Calculated properties

Q: What does r2SCAN+U and HSE06 give for FeMoO4Cl (space group P4/nmm)?
A: The highest polar longitudinal frequency is 993 cm-1.

Task: estimate the r2SCAN+U and HSE06 result for AlVSbO6 (space group P42nm).
Answer: highest polar longitudinal frequency 842 cm-1

Q: What does r2SCAN and r2SCAN+rVV10 give for RbInS$_{2}$ (space group I4/mcm, tetragonal)?
A: The highest polar longitudinal frequency is 326 cm-1.

Q: What does DFT-r2SCAN give for Zn$_{2}$MoO$_{4}$(SeO$_{3}$) (space group P2$_{1}$, monoclinic)?
A: The highest polar longitudinal frequency is 962 cm-1.

Task: estimate the r2SCAN and r2SCAN+rVV10 result for GaGeAsSe (space group P3m1, trigonal).
Answer: highest polar longitudinal frequency 318 cm-1

Q: What does r2SCAN and r2SCAN+rVV10 give for AlGeTe$_{3}$ (space group P$\bar{3}$1m, trigonal)?
A: The highest polar longitudinal frequency is 301 cm-1.

Task: estimate the DFT-r2SCAN result for ordered In$_{0.75}$Ga$_{0.25}$P (space group P$\bar{4}$3m, cubic).
Answer: highest polar longitudinal frequency 352 cm-1

Q: What does DFT-r2SCAN give for CaPdF6 (space group P-31c)?
A: The highest polar longitudinal frequency is 663 cm-1.

Task: estimate the r2SCAN and HSE06 result for RuOF$_{3}$ (space group P2$_{1}$2$_{1}$2$_{1}$, orthorhombic).
Answer: highest polar longitudinal frequency 875 cm-1

Task: estimate the r2SCAN and r2SCAN+rVV10 result for C$_{6}$H$_{8}$AgIN$_{2}$ (space group P$\bar{1}$, triclinic).
Answer: highest polar longitudinal frequency 3502 cm-1

Q: What does r2SCAN and HSE06 give for beta-Gd$_{2}$B$_{4}$O$_{9}$?
A: The highest polar longitudinal frequency is 1430 cm-1.

Q: What does DFT-r2SCAN give for Na$_{3}$Nd(BO$_{3}$)$_{2}$ (space group P2$_{1}$/c, monoclinic)?
A: The highest polar longitudinal frequency is 1399 cm-1.